According to GGA-PBE, a Mn dopant on a Na site (site 2 of 2) in Na₂TaNbO₆ in R3 (substituted fraction x = 1/6) (remark: doubtful: the moment doesn't fit the electron count, so bands are partly filled on this k-mesh) has a net spin moment of the cell of 4.747 μB and a largest spin moment on one atom of 4.449 μB.
According to GGA-PBEsol, a Bi dopant on a Ge site in alpha-quartz GeO₂ in P3₂21 (dopant: Bi, 11.1%) has a net spin moment of the cell of 1 μB and a largest spin moment on one atom of 0.188 μB.
According to GGA-PBEsol, a Fe dopant on a Ga site in GaAs in I4̄m2 (biaxial ε∥ = +3% on (001), doping level 1/16) (remark: doubtful) has a net spin moment of the cell of 4.147 μB and a largest spin moment on one atom of 2.977 μB.
According to GGA-PBE, a neutral vacant F site (next to 2 F and 4 Na) in Na₃HfF₈ in Cmcm (24-atom supercell) has a net spin moment of the cell of 1 μB and a largest spin moment on one atom of 0.473 μB.
At the BLYP level, a Se dopant on a Cl site in rock salt KCl in Fm3̄m (substituted fraction x = 1/16) shows a net spin moment of the cell of 0.999 μB and a largest spin moment on one atom of 0.499 μB.
At the GGA-PBE level, a neutral vacant Y site in YAlO₃ in Imma (40-atom supercell) shows a net spin moment of the cell of 2.983 μB and a largest spin moment on one atom of 0.441 μB.
At the r²SCAN level, neutral antisite Ge on the I sublattice (site 2 of 2) in TlGeI₃ in Cmcm (30-atom supercell) shows a net spin moment of the cell of 1 μB and a largest spin moment on one atom of 0.175 μB.
According to GGA-PBEsol, a Pb dopant on an Ag site in AgAuF₄ in Fmmm (substituted fraction x = 1/4) (remark: doubtful: the moment doesn't fit the electron count, so bands are partly filled on this k-mesh) has a net spin moment of the cell of 0.534 μB and a largest spin moment on one atom of 0.067 μB.
At the LDA level, Sb substituting for Se in In2SeS in P-6m2 (12.5% Sb) (remark: doubtful) shows a net spin moment of the cell of 0.367 μB and a largest spin moment on one atom of 0.193 μB.
At the LDA level, a neutral vacant Ni site in NiBrI in R3m (24-atom supercell) (remark: doubtful: the moment doesn't fit the electron count, so bands are partly filled on this k-mesh) shows a net spin moment of the cell of 3.333 μB and a largest spin moment on one atom of 1.168 μB.
At the r²SCAN level, Cu substituting for Cd in CdHgSTe in R3m (1 in 7) (remark: doubtful) shows a net spin moment of the cell of 0.203 μB and a largest spin moment on one atom of 0.049 μB.
According to PBE+D3, Ge substituting for As in SbAsF6 in Pm (1 in 4) has a net spin moment of the cell of 1 μB and a largest spin moment on one atom of 0.477 μB.
At the GGA-PBE level, an As dopant on a Te site (site 1 of 6) in a sheet of BiSb₃Te₆ (substituted fraction x = 1/12) (remark: doubtful) shows a net spin moment of the cell of 0.179 μB and a largest spin moment on one atom of 0.009 μB.
According to GGA-PBE, a neutral vacant N site (site 1 of 2) in beta-Si₃N₄ (28-atom supercell) (remark: doubtful) has a net spin moment of the cell of 0.486 μB and a largest spin moment on one atom of 0.172 μB.
At the GGA-PBEsol level, a neutral vacant La site in LaSi₂TaO₈ in I4̄m2 (48-atom supercell) shows a net spin moment of the cell of 2.99 μB and a largest spin moment on one atom of 0.175 μB.
According to WC, a neutral vacant Si site in FeSi-type CoSi (32-atom supercell) (remark: doubtful: the moment doesn't fit the electron count, so bands are partly filled on this k-mesh) has a net spin moment of the cell of 2.718 μB and a largest spin moment on one atom of 0.248 μB.
At the LDA level, a neutral vacant Bi site in tetragonal BiOBr in P4/nmm (24-atom supercell) (remark: doubtful) shows a net spin moment of the cell of 0.002 μB and a largest spin moment on one atom of 0.000 μB.
According to GGA-PBE, a F dopant on an O site (next to 2 Al) in ScAlO₃ in R32 (dopant: F, 16.7%) has a net spin moment of the cell of 1 μB and a largest spin moment on one atom of 0.394 μB.
At the r²SCAN level, a Cu dopant on a Mg site in ordered Mg₀.₅Zn₀.₅O in P6̄m2 (substituted fraction x = 1/8) shows a net spin moment of the cell of 1 μB and a largest spin moment on one atom of 0.673 μB.
At the GGA-PBE level, Al substituting for Ge (site 1 of 3) in SnGe3Si2N8 in Pm (1 in 6) (remark: doubtful: the moment doesn't fit the electron count, so bands are partly filled on this k-mesh) shows a net spin moment of the cell of 0.699 μB and a largest spin moment on one atom of 0.098 μB.
According to PBE+D3(BJ), a neutral vacant Si site (site 2 of 5) in ordered Ge₀.₅Si₂.₅N₄ in Pm (28-atom supercell) (remark: doubtful: the moment doesn't fit the electron count, so bands are partly filled on this k-mesh) has a net spin moment of the cell of 2.662 μB and a largest spin moment on one atom of 0.524 μB.
At the GGA-PBEsol level, a Sc dopant on a Ti site (site 2 of 3) in Ti₄Pt₄Ge₃Si in Amm2 (substituted fraction x = 1/8) (remark: doubtful) shows a net spin moment of the cell of 0.258 μB and a largest spin moment on one atom of 0.025 μB.
According to GGA-PBE, a neutral vacant W site in tetragonal SrWO₄ (24-atom supercell) has a net spin moment of the cell of 6 μB and a largest spin moment on one atom of 1.484 μB.
According to RPBE, a neutral vacant P site (next to 2 Al and 2 In) in InAl₂P₃ in Imm2 (30-atom supercell) has a net spin moment of the cell of 0.999 μB and a largest spin moment on one atom of 0.201 μB.